{"formula": "ScPtIn", "sg": "P-62m", "xc": "r2SCAN meta-GGA", "room-temperature resistivity [μΩ-cm]": 51.0}
{"formula": "ScOsGe", "sg": "P-62m", "xc": "r2SCAN meta-GGA", "room-temperature resistivity [μΩ-cm]": 92.0}